Computed values

Within LAK on r2SCAN geometries, an In atom (bonded to 5 O at 2.04 to 2.30 Å) in In-Ga-O in the amorphous phase (In:Ga at. ratio 3:1) (defect-free, melt-quenched sample 6) (remark: such values missed their lab check, which had only other elements; a learned potential made the glass) is found to have a ¹¹⁵In C_Q of -183 MHz.
An In atom (bonded to 5 O; to 6 O without the defect; 2.52 Å from the defect) at an O vacancy (charge 0; the missing O was bonded to 3 In; nearest metals In at 1.7 Å, In at 2.1 Å, In at 2.5 Å, In at 3.1 Å and In at 3.1 Å) in amorphous indium gallium zinc oxide with an atomic ratio of In:Ga:Zn = 4:1:1 was studied in LAK on r2SCAN geometries (remark: such values missed their lab check, which had only other elements; a learned potential made the glass; it may ionize in a larger cell), where its ¹¹⁵In C_Q equals 99 MHz.
An In atom (bonded to 6 O; 3.08 Å from the defect) at an O vacancy (charge +2; the missing O was bonded to 4 In; nearest metals In at 2.4 Å, In at 2.4 Å, In at 2.4 Å, In at 2.5 Å and In at 3.1 Å) in amorphous In2O3 was studied in HSE06 on r2SCAN geometries (remark: such values missed their lab check, which had only other elements; a learned potential made the glass; the sign means little, as η is near 1), where its ¹¹⁵In C_Q equals 157 MHz.
An In atom (bonded to 6 O at 2.11 to 2.37 Å) in amorphous indium gallium zinc oxide with an atomic ratio of In:Ga:Zn = 3:2:1 (defect-free, melt-quenched sample 6) was studied in LAK on r2SCAN geometries (remark: such values missed their lab check, which had only other elements; a learned potential made the glass), where its ¹¹⁵In C_Q equals 199 MHz.
An In atom (bonded to 5 O; 3.87 Å from the defect) at an O vacancy (charge +2; the missing O was bonded to 3 In; nearest metals In at 1.9 Å, In at 2.1 Å, In at 3.0 Å, In at 3.6 Å and In at 3.7 Å) in amorphous In-Zn oxide (In:Zn = 5:1) was studied in HSE06 on r2SCAN geometries (remark: such values missed their lab check, which had only other elements; a learned potential made the glass; includes a lasting rearrangement of the glass), where its ¹¹⁵In C_Q equals -194 MHz.
An In atom (bonded to 6 O; 3.54 Å from the defect) at an O vacancy (charge +2; the missing O was bonded to 3 In and 1 Zn; nearest metals Zn at 2.1 Å, In at 2.2 Å, In at 2.4 Å, In at 2.6 Å and In at 3.5 Å) in amorphous indium gallium zinc oxide with an atomic ratio of In:Ga:Zn = 2:1:3 was studied in HSE06 on r2SCAN geometries (remark: such values missed their lab check, which had only other elements; a learned potential made the glass; includes a lasting rearrangement of the glass), where its ¹¹⁵In C_Q equals -225 MHz.
An In atom (bonded to 5 O; 3.03 Å from the defect) at an O vacancy with one H 4.3 Å away (charge +1; as H on metal; the missing O was bonded to 1 In and 2 Ga; the metals nearest to the vacant site are Ga at 1.9 Å, In at 2.0 Å, Ga at 2.3 Å, In at 2.9 Å and Ga at 3.5 Å) in In-Ga-O in the amorphous phase (In:Ga at. ratio 1:2) was studied in LAK on r2SCAN geometries (remark: such values missed their lab check, which had only other elements; a learned potential made the glass), where its ¹¹⁵In C_Q equals 301 MHz.
Within HSE06 on r2SCAN geometries, an In atom (bonded to 5 O; 2.88 Å from the defect) at interstitial H (charge +1; as a hydroxyl; nearest metals Ga at 2.6 Å, Zn at 2.6 Å, In at 2.7 Å, In at 2.7 Å and In at 2.7 Å) in amorphous In-Ga-Zn oxide (In:Ga:Zn = 2:3:1) (remark: such values missed their lab check, which had only other elements; a learned potential made the glass; the structure isn't a minimum in HSE06; includes a lasting rearrangement of the glass) is found to have a ¹¹⁵In C_Q of 195 MHz.
Within HSE06 on r2SCAN geometries, an In atom (bonded to 6 O; 3.61 Å from the defect) at an O vacancy (charge +2; the missing O was bonded to 3 Ga; nearest metals Ga at 1.6 Å, Ga at 2.3 Å, Ga at 3.0 Å, Ga at 3.2 Å and Ga at 3.3 Å) in amorphous indium gallium zinc oxide with an atomic ratio of In:Ga:Zn = 1:4:1 (remark: such values missed their lab check, which had only other elements; a learned potential made the glass; includes a lasting rearrangement of the glass; the sign means little, as η is near 1) is found to have a ¹¹⁵In C_Q of -121 MHz.
Within r²SCAN, an In atom (with a share of the trapped electrons; neighbours O at 2.13, 2.16 and 2.18 Å; nearest metal Zn at 2.53 Å; 2.2 Å from the defect) at an O vacancy holding one H (charge -1; as H on metal; the missing O was bonded to 2 In and 2 Zn; nearest metals Zn at 2.1 Å, In at 2.2 Å, In at 2.3 Å, Zn at 2.8 Å and Zn at 3.0 Å) in amorphous In-Zn oxide (In:Zn = 1:3) (remark: such values missed their lab check, which had only other elements; a learned potential made the glass; it may ionize in a larger cell; metals trap two of the electrons, and in HSE06 such forms are almost never as stable as charge +1) is found to have a ¹¹⁵In C_Q of -398 MHz and a quadrupole asymmetry parameter η of 0.42.
An In atom (bonded to 5 O; 3.54 Å from the defect) at an O vacancy (charge +2; the missing O was bonded to 1 In, 1 Ga and 2 Zn; nearest metals Zn at 1.9 Å, Ga at 2.0 Å, Zn at 2.4 Å, In at 2.5 Å and Ga at 3.2 Å) in amorphous InGaZnO4 was studied in r²SCAN (remark: such values missed their lab check, which had only other elements; a learned potential made the glass), where its ¹¹⁵In C_Q equals -181 MHz and its quadrupole asymmetry parameter η equals 0.52.
Within HSE06 on r2SCAN geometries, an In atom (with a share of the trapped electrons; neighbours O at 2.16, 2.17, 2.28 and 2.33 Å; nearest metal In at 2.86 Å; 1.6 Å from the defect) at an O vacancy with one H 2.8 Å away (charge -1; as H on metal; the missing O was bonded to 3 In; the metals nearest to the vacant site are In at 1.6 Å, In at 1.8 Å, In at 2.3 Å, In at 3.2 Å and Ga at 3.6 Å) in amorphous indium gallium zinc oxide with an atomic ratio of In:Ga:Zn = 3:1:1 (remark: such values missed their lab check, which had only other elements; a learned potential made the glass; it may ionize in a larger cell; metals trap two of the electrons, and in HSE06 such forms are almost never as stable as charge +1; the sign means little, as η is near 1) is found to have a ¹¹⁵In C_Q of 169 MHz and a quadrupole asymmetry parameter η of 0.90.
An In atom (bonded to 4 O; to 5 O without the defect; 2.06 Å from the defect) at an O vacancy (charge +2; the missing O was bonded to 2 In and 1 Zn; nearest metals In at 2.1 Å, Zn at 2.4 Å, In at 3.0 Å, Zn at 3.0 Å and In at 3.2 Å) in In-Zn-O in the amorphous phase (In:Zn at. ratio 2:1) was studied in r²SCAN (remark: such values missed their lab check, which had only other elements; a learned potential made the glass; includes a lasting rearrangement of the glass), where its ¹¹⁵In C_Q equals -302 MHz and its quadrupole asymmetry parameter η equals 0.26.
An In atom (bonded to 7 O; to 6 O without the defect; 2.86 Å from the defect) at interstitial H (charge -1; as a hydroxyl; nearest metals Ga at 2.4 Å, In at 2.5 Å, In at 2.7 Å, In at 2.7 Å and In at 2.8 Å) in In-Ga-O in the amorphous phase (In:Ga at. ratio 2:1) was studied in LAK on r2SCAN geometries (remark: such values missed their lab check, which had only other elements; a learned potential made the glass; metals trap two of the electrons, and in HSE06 such forms are almost never as stable as charge +1), where its ¹¹⁵In C_Q equals 258 MHz.
An In atom (bonded to 4 O at 2.04 to 2.10 Å) in amorphous indium gallium zinc oxide with an atomic ratio of In:Ga:Zn = 2:1:2 (defect-free, melt-quenched sample 5) was studied in r2SCAN with semicore states (remark: such values missed their lab check, which had only other elements; a learned potential made the glass; the sign means little, as η is near 1), where its ¹¹⁵In C_Q equals -186 MHz.
Within HSE06 on r2SCAN geometries, an In atom (bonded to 5 O; 3.90 Å from the defect) at an O vacancy with one H 2.1 Å away (charge -1; as H on metal; the missing O was bonded to 2 Ga and 1 Zn; the metals nearest to the vacant site are Ga at 1.6 Å, Zn at 1.9 Å, Ga at 1.9 Å, Ga at 2.7 Å and Zn at 3.4 Å) in amorphous indium gallium zinc oxide with an atomic ratio of In:Ga:Zn = 2:1:1 (remark: such values missed their lab check, which had only other elements; a learned potential made the glass; it may ionize in a larger cell; metals trap two of the electrons, and in HSE06 such forms are almost never as stable as charge +1) is found to have a ¹¹⁵In C_Q of -177 MHz.